| Compound | Symmetry | System | Functional | Remark | Result |
|---|---|---|---|---|---|
| attack of OH⁻, accompanied by N(CH$_{3}$)$_{4}$⁺, that cleaves the Si–O bond of Si(OSiH$_{3}$)$_{3}$-OSiH$_{3}$ (a molecular model of SiO$_{2}$) in water | - | 3 further explicit waters, etchant at 1 mol/L, its parts already together, associative path | B3LYP-D4/C-PCM | this method missed its lab check | free energy rise between the two structures that determine the ωB97M-V barrier (25 °C) 58.4 kJ/mol |
| a-InGaZnO$_{4}$ slab with a surface OH concentration of 6.9 per nm² | - | reaction O-H* + ZnMe2 → O-ZnMe* + CH4 (first ligand exchange), 1.16 nm² cell | HSE06-D3(BJ)//r2SCAN+rVV10 | r2SCAN+rVV10 missed its lab check on barriers; one patch of a glass that a learned potential made | energy barrier relative to the adsorbed reactants 0.64 eV; transition-state energy relative to the separated reactants -0.34 eV; E$_{a}$,rev (from adsorbed products) 1.15 eV; largest energy rise from any state to any later state along the reaction coordinate, including product desorption 0.64 eV |
| C | Fd$\bar{3}$m, No. 227 | O$_{\mathrm{C}}$–V$_{\mathrm{C}}$ complex, charge +1, spin 1/2, about Cs symmetry, nucleus: C with 3 C at 1.49 to 1.51 Å, with the most spin, mean of 2 alike | r2SCAN on HSE06 geometries | may be spin-contaminated | integrated spin magnetization in the atom's Voronoi volume 0.592 electrons |
| HfZrO4 | Pc | C on O's site next to La on Zr's site, polar orthorhombic phase, Hf and Zr in alternate (001) planes, charge +1, on the O site with 2 Hf at 2.13 to 2.25 Å and 2 Zr at 2.13 to 2.26 Å, atom: C with 2 O at 1.50 to 1.52 Å, 2 Hf at 2.15 to 2.38 Å, 1 Zr at 2.47 Å and 1 La at 2.76 Å, part of the defect | r2SCAN ΔSCF | such values missed their lab check | C 1s core-level binding energy shift relative to substitutional C on the O site in charge state -2 5.67 eV; initial-state C 1s binding-energy shift with respect to the C_O defect with charge -2 5.05 eV; core-hole screening contribution to the C 1s binding-energy shift with respect to substitutional C_O with charge -2 0.62 eV |
| amorphous In-Ga-Zn-O (In:Ga:Zn = 3:1:2) | - | O atom (neighbours Ga at 1.88 Å (which has 4 O), In at 2.08 Å (5 O), Zn at 2.16 Å (4 O), In at 2.28 Å (6 O); 2.06 Å from the defect) at an O vacancy (charge +2; the missing O was bonded to 1 In, 1 Ga and 1 Zn; nearest metals Zn at 1.8 Å, Ga at 2.0 Å, In at 2.6 Å, In at 3.3 Å and In at 3.4 Å), 1 eV broadening, energy scale calibrated to ZnO's measured peak | LAK with a full core hole on r2SCAN geometries | such values missed their lab check; a learned potential made the glass; the structure isn't a minimum in HSE06 | E$_{onset}$ (O K-edge, σ = 0.25 Mb) 531.91 eV; centre of gravity of the oxygen K-edge X-ray absorption spectrum over 528–548 eV 538.51 eV; O K-edge XAS peak position (1st of 3 peaks) 533.7 eV; hν at the 2nd of 3 O K-edge absorption maxima 537.1 eV; O K-edge XAS peak energy E$_{peak}$ (3rd of 3) 539.5 eV |
| substitutional Ti on the W site in amorphous W$_{50}$Si$_{20}$N$_{30}$ | - | mean over sites | PBEsol on r2SCAN geometries | not checked against measurements; a learned potential made the glass; some hops don't start from their lowest state; sites were chosen for an easy hop of the host's atom | binding energy of the solute–V_W pair at neighbouring sites (positive = bound) 0.19 eV; activation energy offset from tungsten self-diffusion by vacancy hopping (migration energy difference minus vacancy binding energy) -0.68 eV |
| reaction Ti(N(CH3)2)2* → Ti(CH3NCH2)(N(CH3)2)* + H* on Si/Ti-terminated Ti5Si3(0001) | - | - | optB88-vdW//rev-vdW-DF2 | the same calculation in rev-vdW-DF2 missed its lab check; the program warned about an electronic state | forward activation barrier from the adsorbed reactant 0.04 eV |
| orthorhombic (Pca2_1) HfO$_{2}$(111) ferroelectric capacitor with Ru(0001) electrodes at zero bias | - | 6 cation planes thick, hcp Ru strained to fit the film, abrupt single-domain model, polarization counted from cubic fluorite, with 1/2 O removed and 1/2 F added for each outermost cation at its top interface, polarized away from the top interface, at the interface that the polarization points away from | r2SCAN+rVV10 | not checked against measurements | interfacial F–Ru contact density (F in the film, Ru in the electrode) 2.2 per nm²; smallest interatomic separation between film-side F and electrode-side Ru 2.10 Å; mean separation of film F and electrode Ru atoms in contact across the interface 2.10 Å; interfacial O–Ru contact density (O in the film, Ru in the electrode) 4.5 per nm²; smallest interatomic separation between film-side O and electrode-side Ru 2.11 Å; mean separation of film O and electrode Ru atoms in contact across the interface 2.17 Å |
| m-O$_{2}$Zr | - | Cl$_{\mathrm{O}}$–F$_{\mathrm{O}}$ complex, charge +1, spin 1/2, on the O site with 3 Zr at a mean 2.09 Å and the O site with 3 Zr at a mean 2.09 Å, about C1 symmetry, nucleus: Zr with 7 O at 2.05 to 2.26 Å, 3.23 Å from the atom with the most spin | r2SCAN on HSE06 geometries | hardly checked against measurements for such a metal; much of the isotropic part may be the PAW potential's error; the isotropic part is numerically unsure by about 3 MHz; the orbital term is left out, and may be large; the isotropic part lacks core polarization; in a test radical the isotropic part was over 25% off the all-electron value | a$_{iso}$(⁹¹Zr) 6.49 MHz |
| GeTe | R3m, No. 160 | polar rhombohedral structure, in compression along [10-10], other stresses relaxed | r²SCAN | - | stored elastic energy at 0.8% strain in compression 0.4 meV atom⁻¹; stored elastic energy at 2% strain in compression 2.3 meV atom⁻¹; stored elastic energy at 4% strain in compression 9.5 meV atom⁻¹; stored elastic energy at 6% strain in compression 21.5 meV atom⁻¹; stored elastic energy at 8% strain in compression 37.4 meV atom⁻¹ |
| amorphous oxide of In and Zn in the atomic ratio 5:1 | - | O atom (neighbours Zn at 1.88 Å (which has 4 O), In at 2.03 Å (5 O), In at 2.08 Å (5 O); 2.62 Å from the defect) at an O vacancy holding one H (charge +1; as H on metal; the missing O was bonded to 3 In; nearest metals In at 2.0 Å, In at 2.3 Å, In at 2.3 Å, Zn at 3.0 Å and In at 3.4 Å) | LAK ΔSCF on r2SCAN geometries | not checked against measurements; a learned potential made the glass; without the cell's charged background, about 0.2 eV higher per unit of positive charge | E$_{B}$(O 1s) − ⟨E$_{B}$(O 1s, defect-free film)⟩ 0.06 eV |
| amorphous In-Ga-Zn-O (In:Ga:Zn = 2:1:3) | - | O atom (bonded to 1 In, 1 Ga and 1 Zn; 2.66 Å from the defect) at interstitial H (charge -1; as H on metal; nearest metals Zn at 1.6 Å, Zn at 1.7 Å, Zn at 2.8 Å, Zn at 2.8 Å and Ga at 3.0 Å) | HSE06 on r2SCAN geometries | such values missed their lab check; a learned potential made the glass; usually not the lowest form at this charge | ¹⁷O NMR quadrupolar coupling parameter C_Q 5.24 MHz |